Simulation summary

| formula | space group | case | functional | remark | first-peak true stress of the perfect crystal in biaxial tension [GPa] | engineering strain at the ideal biaxial strength [%] | ideal strength normalized by the biaxial modulus |
|---|---|---|---|---|---|---|---|
| NbN (niobium mononitride) | No. 225 | (100) equi-biaxial tensile straining with free Poisson relaxation perpendicular to the plane | r²SCAN | not checked against measurements; in r2SCAN the structure is unstable, or nearly so, even before it's strained; earlier instabilities weren't tested | 39.6 | 14 | 0.051 |